triclinic C30H30N2O16Y2 (P-1, triclinic) was studied in r2SCAN+rVV10, where its slope of Eg versus pressure equals -116 meV/GPa, its computed bandgap volume deformation potential αV equals 1.80 eV, its computed hydrostatic deformation potential of the lowest direct gap (dE/d ln V) equals 1.54 eV and its bulk modulus equals 15.5 GPa.
hexagonal LiSrP (P63/mmc, hexagonal) was studied in r2SCAN, where its slope of Eg versus pressure equals -17.4 meV/GPa, its computed bandgap volume deformation potential αV equals 0.82 eV, its computed hydrostatic deformation potential of the lowest direct gap (dE/d ln V) equals -0.67 eV and its bulk modulus equals 47.2 GPa.
Within r2SCAN+rVV10, orthorhombic LaPSe (Pnma, orthorhombic) is found to have a slope of Eg versus pressure of 20.4 meV/GPa, a computed bandgap volume deformation potential αV of -1.40 eV, a computed hydrostatic deformation potential of the lowest direct gap (dE/d ln V) of 0.34 eV and a bulk modulus of 68.6 GPa.
Within r2SCAN, monoclinic SrAg2RuF8 (P2/m, monoclinic) is found to have a slope of Eg versus pressure of -29.9 meV/GPa, a computed bandgap volume deformation potential αV of 1.27 eV, a computed hydrostatic deformation potential of the lowest direct gap (dE/d ln V) of 1.22 eV, a d ln μ/d ln V of the magnetic moment μ of 0.24 and a bulk modulus of 42.7 GPa.
Within r2SCAN, trigonal K2TcF6 (potassium hexafluorotechnetate(IV)) (P-3m1, trigonal) is found to have a slope of Eg versus pressure of -16.5 meV/GPa, a computed bandgap volume deformation potential αV of 0.54 eV, a computed hydrostatic deformation potential of the lowest direct gap (dE/d ln V) of 0.42 eV, a d ln μ/d ln V of the magnetic moment μ of 0.01 and a bulk modulus of 32.8 GPa.
C10H5F5Fe (P21/m) was studied in r2SCAN+rVV10, where its slope of Eg versus pressure equals -6.4 meV/GPa, its computed bandgap volume deformation potential αV equals 0.08 eV, its computed hydrostatic deformation potential of the lowest direct gap (dE/d ln V) equals 0.03 eV and its bulk modulus equals 12.5 GPa.
Within r2SCAN+rVV10, triclinic C10H6BrN3S (P-1, triclinic) is found to have a slope of Eg versus pressure of -79.1 meV/GPa, a computed bandgap volume deformation potential αV of 0.86 eV, a computed hydrostatic deformation potential of the lowest direct gap (dE/d ln V) of 0.85 eV and a bulk modulus of 10.9 GPa.
Within r2SCAN+U, orthorhombic YMnO3 (Pnma) is found to have a slope of Eg versus pressure of -27.5 meV/GPa, a computed bandgap volume deformation potential αV of 4.68 eV, a computed hydrostatic deformation potential of the lowest direct gap (dE/d ln V) of 4.66 eV, a d ln μ/d ln V of the magnetic moment μ of 0.16 and a bulk modulus of 170 GPa.